Simulation summary

GFN1-xTB (tight binding) predicts that tetragonal B2NP (space group P-4m2, #115) (uniaxial strain ∥ [001]: +4.5%, transverse dimensions constant) has an energy difference ΔE with respect to the unstrained lattice of 24.52 meV/atom and an axial stress under uniaxial loading (tensile positive) of 19.25 GPa. DFT (PBEsol) gives B2 MgAg (space group Pm-3m) (+0.8% biaxial strain in the (110) plane) (remark: doubtful) an energy difference ΔE with respect to the unstrained lattice of 1.002 meV/atom. r2SCAN meta-GGA predicts that trigonal GaHSnSr (space group P3m1, #156) (uniaxial strain ∥ [0001]: +4.5%, transverse dimensions constant) has an energy difference ΔE with respect to the unstrained lattice of 7.382 meV/atom and an axial stress under uniaxial loading (tensile positive) of 2.425 GPa. rSCAN gives wurtzite boron monophosphide (under biaxial strain of -3.6% in the (11-20) plane, other dimensions fixed) an energy difference ΔE with respect to the unstrained lattice of 48.67 meV/atom and a mean in-plane stress σ∥ (positive = tensile) of -19.94 GPa. DFT (PBEsol) gives cubic dirubidium selenide (under biaxial strain of -2.25% in the (001) plane, other dimensions fixed) an energy difference ΔE with respect to the unstrained lattice of 6.263 meV/atom and a mean in-plane stress σ∥ (positive = tensile) of -0.916 GPa. optB88-vdW predicts that rock-salt SrSe (space group Fm-3m) (-1.5% biaxial strain in the (001) plane) has an energy difference ΔE with respect to the unstrained lattice of 5.192 meV/atom and a mean in-plane stress σ∥ (positive = tensile) of -1.880 GPa. LAK predicts that rhombohedral AlAsBN (space group R3m, #160) ((10-10) biaxial strain, ε = +1.6%) has an energy difference ΔE with respect to the unstrained lattice of 6.900 meV/atom and a mean in-plane stress σ∥ (positive = tensile) of 5.763 GPa. PET-OMat-S (machine-learned potential) predicts that 4H hexagonal metallic silver ((0001) biaxial strain, ε = -1.5%) has an energy difference ΔE with respect to the unstrained lattice of 4.052 meV/atom and a mean in-plane stress σ∥ (positive = tensile) of -2.424 GPa. DFT-LDA gives rock-salt strontium monotelluride ((111) biaxial strain, ε = +1.2%) an energy difference ΔE with respect to the unstrained lattice of 1.436 meV/atom and a mean in-plane stress σ∥ (positive = tensile) of 0.710 GPa. PET-OMat-S (machine-learned potential) gives hexagonal diamond elemental silicon ((10-10) biaxial strain, ε = -1.5%) an energy difference ΔE with respect to the unstrained lattice of 6.114 meV/atom and a mean in-plane stress σ∥ (positive = tensile) of -3.193 GPa. DFT (PBE) predicts that tetragonal BInN2 (space group P-4m2, #115) (under biaxial strain of +1% in the (001) plane, other dimensions fixed) has an energy difference ΔE with respect to the unstrained lattice of 2.750 meV/atom and a mean in-plane stress σ∥ (positive = tensile) of 4.171 GPa. PET-OMAD-S (machine-learned potential) predicts that B2 rhodium aluminide ([111] axis strained uniaxially by -1%) has an energy difference ΔE with respect to the unstrained lattice of 1.204 meV/atom and an axial stress under uniaxial loading (tensile positive) of -2.978 GPa.